Calculated properties

Formula & Space group & Method & Hole effective mass m$_{h}$* harmonically averaged over directions [mₑ] & Maximum phonon frequency at Γ (simulation cell) [cm-1] & Energy relative to the composition-weighted average of MgCdZnTe$_{3}$ and MgCdZnSe$_{3}$ in their R3m forms [meV/atom] \\
\hline
MgCdZnTeSe2 & Pm & DFT-r2SCAN & 0.360 & 305.1 & 11.74 \\